Computed values

[DFT (r2SCAN)] Ti-Ag compound Ti4Ag3 [I4/mmm]: length of lattice vector a = 2.909 angstrom, unit-cell edge length c = 28.31 angstrom
[DFT (PBEsol)] SrFe2P2 (strontium iron phosphide) [I4/mmm], (101) surface plane, 3.6-Å-thick slab: total magnetic moment per atom = 0.76 μ_B/atom